{"compound": "wurtzite InN", "system": "Y_In center, neutral", "method": "DFT (PBEsol)", "remark": "the host's gap nearly or wholly closes in this functional", "Y–N stretching force constant for the 3 nearest N neighbors [eV/Å²]": 7.9, "spring constant along the line from yttrium to the 4th closest nitrogen atom [eV/Å²]": 7.2}